Computed values

Compound & Symmetry & System & Functional & Result \\
\hline
ordered Ge$_{0.5}$Si$_{2.5}$N$_{4}$ & I-4 & carbon substituting for nitrogen (next to 1 Ge and 2 Si), on 1 of 16 sublattice sites & PBEsol & unit-cell parameter a 6.526 angstrom; c-axis length 6.571 angstrom; mean distance between the dopant and its 3 nearest neighbours 1.835 angstrom; ΔV$_{atom}$/V$_{atom}$ 1.154 % \\
Pb$_{6}$SSe$_{5}$(010) slab & C2/m & 6.6 Å thick film & PBE & work function 4.39 eV \\
TaSi$_{3}$C$_{4}$ & P3m1 & - & GFN1-xTB (tight binding) & density of electronic states g(E) within roughly 0.4 eV on either side of the Fermi level 0.346 states/eV per atom \\
Al$_{2}$O$_{3}$ & - & slab model of the (0001) surface, thickness t ≈ 9 Å & RPBE & valence band maximum below the vacuum level 6.51 eV \\